With transition-state theory on r2SCAN+rVV10, we obtain for the reaction [C6H6N]* + Ta(NMe2)5 → NMe2* + [C6H6N]Ta(NMe2)4* (Ta(NMe2)5 = pentakis(dimethylamido)tantalum) at a full inhibitor layer of aniline (bound by aniline → C6H6N* + ½ H2; 2.7 per nm²), less one molecule per cell, on bare W(110) (1.48 nm² cell, gas at 10 Pa) (remark: not checked against measurements; from a constrained structure, not a true saddle; with estimated vibrations) a Arrhenius activation energy of the reaction from the adsorbed state (250 °C) of 1.83 eV, a log10 of the prefactor of the reaction from the adsorbed state in s⁻¹ (250 °C) of 9.6, a log10 of the rate constant of the reaction from the adsorbed state in s⁻¹ (250 °C) of -8.0, a log10 of the reverse rate constant in s⁻¹ (250 °C) of -4.0 and a log10 of the reaction probability per collision (250 °C) of -17.8. Calculations on the reaction [C4H9S]* + AlH3(NMe3) → H* + [C4H9S]AlH2(NMe3) (AlH3(NMe3) = trihydrido(trimethylamine)aluminium) at a full inhibitor layer of butanethiol (bound by BuSH → C4H9S* + ½ H2; 5.6 per nm²) on bare TiN(100) (1.78 nm² cell, gas at 10 Pa) with transition-state theory on rev-vdW-DF2//r2SCAN+rVV10 (remark: not checked against measurements; a higher saddle may lie on the way; from a constrained structure, not a true saddle; other bonds change too; the reference layer relaxed to a lower form; the top is only an upper limit; the top may be a constrained point on the way into the layer; with estimated vibrations) yield a log10 of the net rate per site in s⁻¹, ignoring competing reactions (150 °C) of -22.0, a log10 of the net rate per site in s⁻¹, ignoring competing reactions (250 °C) of -17.8 and a log10 of the net rate per site in s⁻¹, ignoring competing reactions (350 °C) of -14.9. With transition-state theory on r2SCAN+rVV10, we obtain for the reaction [C6H6N]* + CCTBA → [C6H6N]Co2(CO)5(C6H10)* + CO (CCTBA = dicobalt hexacarbonyl tert-butylacetylene) at a full inhibitor layer of aniline (bound by aniline → C6H6N* + ½ H2; 1.9 per nm²) on clean ruthenium (0001) surface (1.57 nm² cell, gas at 10 Pa) (remark: not checked against measurements; a spectator ligand has slipped on or left its metal; the product can fall back, so it assumes a further step that takes 1 s; with estimated vibrations) a log10 of the net rate per site in s⁻¹, ignoring competing reactions (150 °C) of 1.9, a log10 of the net rate per site in s⁻¹, ignoring competing reactions (250 °C) of -2.0 and a log10 of the net rate per site in s⁻¹, ignoring competing reactions (350 °C) of -4.7. With transition-state theory on ωB97M-V//r2SCAN+rVV10, we obtain for (1-ethyl-1,4-cyclohexadiene)(ethylbenzene)ruthenium adsorbed on amorphous SiO2 functionalized with 4.1 Si-CH3 groups per square nanometer (1.45 nm² cell) (remark: not checked against measurements; one patch of a glass that a learned potential made; the slab may have a lower form) a Arrhenius activation energy of molecular desorption (250 °C) of 0.73 eV, a log10 of the rate constant of molecular desorption in s⁻¹ (150 °C) of 9.5, a log10 of the rate constant of molecular desorption in s⁻¹ (250 °C) of 11.2, a log10 of the rate constant of molecular desorption in s⁻¹ (350 °C) of 12.4 and a log10 of the rate constant of molecular desorption in s⁻¹ (450 °C) of 13.1. Calculations on the reaction O-H* + Hf(OiPr)4 → O-Hf(OiPr)3* + iPrOH (Hf(OiPr)4 = tetraisopropoxohafnium) at a full inhibitor layer of bis(dimethylamino)dimethylsilane (bound by SiMe2(NMe2)2 + H* → SiC4H12N* + C2H7N; 1.7 per nm²) on amorphous HfO2 with 6.7 OH per nm² (1.19 nm² cell) with ωB97M-V//r2SCAN+rVV10 (remark: not checked against measurements; a surface atom is drawn up, over an unknown barrier; one patch of a glass that a learned potential made; the top may be a constrained point on the way into the layer) yield a transition-state energy (relative to the separated reactants) of 0.23 eV and a shift of the transition-state energy by the inhibitor (inhibited less uninhibited surface, each at its best site) of 2.97 eV. Calculations on the reaction RuO4 → RuO3* + O* at a full inhibitor layer of butyl(dimethylamino)dimethylsilane (bound by SiMe2(nBu)(NMe2) → SiC8H20N* + ½ H2; 1.3 per nm²), less one molecule per cell, on clean copper (111) surface (1.48 nm² cell) with optB88-vdW//r2SCAN+rVV10 (remark: not checked against measurements) yield a transition-state energy (relative to the separated reactants) of -2.18 eV, an activation barrier (from the adsorbed state) of 0.77 eV, a shift of the transition-state energy by the inhibitor (inhibited less uninhibited surface, each at its best site) of -0.28 eV and a reaction energy (from the separated reactants to the adsorbed products) of -2.54 eV. Calculations on the reaction O-H* + MoO2Cl2 → O-MoO2Cl* + HCl at a full inhibitor layer of 3-hexyne (bound by hexyne + H* → C6H11*; 2.8 per nm²), less one molecule per cell, on wurtzite CoO(0001) with 5.7 bridging OH per nm² (a model of native cobalt oxide) (1.40 nm² cell, gas at 10 Pa) with transition-state theory on optB88-vdW//r2SCAN+rVV10 (remark: not checked against measurements; this method nearly closes the oxide's gap; with estimated vibrations) yield a Arrhenius activation energy of the reaction from the adsorbed state (400 °C) of 0.67 eV, a log10 of the rate constant of the reaction from the adsorbed state in s⁻¹ (400 °C) of 7.4 and a log10 of the reaction probability per collision (400 °C) of 0.0.